compound  symmetry  case  functional  remark  result
the reaction Co(PF3)* → Co* + PF3* on Si-terminated CoSi2(111)  -  -  RPBE//rev-vdW-DF2  the barrier may be too low, as DFT didn't follow the whole path  activation barrier from the adsorbed reactant 1.74 eV
gaseous MoCl5(NMe3)  -  name: pentachloro(trimethylamine)molybdenum  binary-encounter-Bethe (BEB) theory on Hartree-Fock orbitals with an ωB97M-V threshold  not checked against measurements; its ionization threshold is unsure; Hartree-Fock's electronic state may differ from DFT's  peak total electron-impact ionization cross section 29.5 Å²; electron energy at the peak of the ionization cross section 74 eV
sphalerite-structure ZnO:Cd (8.33 at.% of cations)  -  zero external stress, random alloy modelled by one Zn<sub>44</sub>Cd<sub>4</sub>O<sub>48</sub> SQS  HSE06 on r2SCAN+rVV10 geometries  not checked against measurements  highest filled level relative to the wurtzite phase's (aligned at the anions) 0.01 eV; lowest empty level relative to the wurtzite phase's (aligned at the anions) -0.12 eV
metathesis reaction TiI₄(g) + SiH₃N(CH₃)₂(g) → Ti(N(CH₃)₂)I3(g) + SiH₃I(g)  -  -  transition-state theory with Eckart tunneling on PBE0-D3(BJ)//ωB97X-D3(BJ)  not checked against measurements  log10 of the rate constant in cm³ molecule⁻¹ s⁻¹ (100 °C, high-pressure limit) -22.6; log10 of the rate constant in cm³ molecule⁻¹ s⁻¹ (200 °C, high-pressure limit) -21.1; log10 of the rate constant in cm³ molecule⁻¹ s⁻¹ (300 °C, high-pressure limit) -20.1; log10 of the rate constant in cm³ molecule⁻¹ s⁻¹ (400 °C, high-pressure limit) -19.3
Si0.5Ge0.5(100), with OH on each dimer's Si and H on its Ge, on alternate sides of the row  -  removal of one surface atom as Si(g), surface area of 1.23 nm² per cell  r2SCAN+rVV10  not checked against measurements; an upper bound; one random arrangement of the alloy  removal energy (at the easiest site found, with any ligands taken from the surface) 6.33 eV
gaseous MoO2Cl2  -  name: dichlorodioxomolybdenum  ωB97M-V without VV10//ωB97X-D3(BJ)  -  dipole moment 1.06 D
reaction CH<sub>3</sub>OH* + Cl* → CH<sub>3</sub>O* + HCl* on the Ir(111) surface  -  -  r2SCAN+rVV10//rev-vdW-DF2  not checked against measurements  reaction energy (each species adsorbed separately) 1.45 eV
AlNi  Pm3̄m  Cl substitutional on Al  PBEsol + defect scattering theory  not checked against measurements  residual resistivity in the dilute limit 11.9 μΩ cm per at.%
S at the coincidence interface of Cu(111) with Al-terminated wurtzite AlN(0001)  -  one solute atom per 0.72 nm², matched at 13:9 surface cells, rotated by 13.9°, AlN strained by -2.2% and -2.2%  DFT-PBEsol  the same calculation in r2SCAN missed its lab check; an idealized interface, with no sites tried inside the AlN; the conductor would break within itself first; includes a transfer of charge that parted faces wouldn't have  Rice-Wang change in the work of separation per solute atom (negative if embrittling) (solute on the AlN fracture surface) -3.31 eV
MnP-type iridium monosilicide  -  r²SCAN geometry, b < a < c setting  LAK + Boltzmann transport with a constant relaxation time  the same calculation in r2SCAN missed its lab check on Hall coefficients for a constant mean free path; the lattice has imaginary phonons at 295 K in one or more functionals; so anisotropic that a polycrystal's value can lie far from the mean  ordinary weak-field Hall coefficient at 295 K (negative if electron-like) (field along a) 5.86 ×10⁻¹⁰ m³/C; ordinary weak-field Hall coefficient at 295 K (negative if electron-like) (field along b) 3.04 ×10⁻¹⁰ m³/C; ordinary weak-field Hall coefficient at 295 K (negative if electron-like) (field along c) 3.92 ×10⁻¹⁰ m³/C; ordinary weak-field Hall coefficient at 295 K (negative if electron-like) (averaged over directions) 4.27 ×10⁻¹⁰ m³/C
amorphous Si<sub>3</sub>N<sub>4</sub> with 4.3 NH<sub>2</sub> and 4.3 NH per 100 Å² of surface  -  reaction N-H* + MoO2(acac)2 → N-MoO2(acac)* + Hacac (MoO2(acac)2 = bis(acetylacetonato)dioxomolybdenum) at a full inhibitor layer of acetic acid (bound by AcOH + NH2* → C2H3O2* + NH3; 4.3 per nm²), A = 1.16 nm² per cell  r2SCAN+rVV10  not checked against measurements; an unconfirmed saddle; its edge-sharing tetrahedra may be unusually reactive; one patch of a glass that a learned potential made; the slab has a lower form  transition-state energy (relative to the separated reactants) 0.94 eV; activation barrier (from the adsorbed state) 1.98 eV; shift of the transition-state energy by the inhibitor (inhibited less uninhibited surface, each at its best site) 1.43 eV
bare molybdenum(110)  -  reaction MoO2Cl2 → MoOCl2* + O* at a full inhibitor layer of butylamine (bound by BuNH2 → C4H10N* + ½ H2; 5.9 per nm²), less one molecule per cell,, A = 1.54 nm² per cell  r2SCAN+rVV10  -  Bader charge of the reacting O atom at the transition state -1.11 e
carbon  Fd-3m, No. 227  C-site N impurity at the 30-degree Shockley partial dislocation, Burgers vector 1/6⟨112⟩, line along ⟨110⟩, glide plane (111), core structure: glide set, with its core atoms paired along the line, one defect per 10.1 Å of line  HSE06 on r2SCAN geometries  the same calculation in r2SCAN missed its lab check in Si  binding energy to the dislocation (positive if they attract, Fermi level 0.07 eV above the valence band) 0.51 eV; binding energy to the dislocation (positive if they attract, Fermi level 5.13 eV above the valence band) 4.06 eV
gaseous HfCl(NH2)  -  name: amidochlorohafnium  ωB97M-V//ωB97X-D3(BJ)  the spin-orbit correction may lower a closed shell slightly too much  change in the cation's energy on relaxing from the neutral's geometry -0.39 eV; change in the anion's energy on relaxing from the neutral's geometry -0.11 eV
α-cristobalite SiO<sub>2</sub>(101) with 4.9 single Si-OH groups per nm²  -  reaction O-Zr(C5H5)(NMe2)2* + O3 → O-Zr(NMe2)2(C5H5O3)* (oxidant's insertion; following O-H* + ZrCp(NMe2)3 → O-Zr(C5H5)(NMe2)2* + HNMe2; the grafted Zr is bonded to one O of the surface), A = 1.63 nm² per surface cell  r2SCAN+rVV10  -  Bader charge of the reacting Zr atom at the transition state 2.34 e
the aqueous oxidation of the Ge-H bond of GeH(SiH3)F-H (a cluster model of SiGe) by peracetic acid  -  3 further explicit waters, etchant at 1 mol/L, an alternative to the lowest path found, one-step oxidation  PBE0-D3(BJ)/SMD//B3LYP-D4  this method missed its lab check; ωB97M-V's barriers for Ge and SiGe are far above those from measured etch rates  Gibbs energy barrier at 25 °C (largest rise from the reactants or any minimum reached first) 102.9 kJ/mol